Simulation summary

## C₂NbZr (space group P6₃/mmc, no. 194)
PBEsol results
logarithmic mean energy of the phonons that couple: 31.5 meV
London penetration depth without defects: 74 nm
coherence length without defects: 7 nm
spread of the superconducting gap over the Fermi surface: 19 %
product of λ and the phonons' mean square energy: 2165 meV²

## NiAs-type SbTi (space group P6₃/mmc, no. 194)
PBEsol results
logarithmic mean energy of the phonons that couple: 13.6 meV
product of λ and the phonons' mean square energy: 123 meV²

## RhH2 (space group P63mc)
PBEsol results
logarithmic mean energy of the phonons that couple: 23.4 meV
London penetration depth without defects: 41 nm
coherence length without defects: 4219 nm
product of λ and the phonons' mean square energy: 1565 meV²

## HfTiBe2 (space group Fm-3m)
PBEsol results
logarithmic mean energy of the phonons that couple: 18.5 meV
product of λ and the phonons' mean square energy: 117 meV²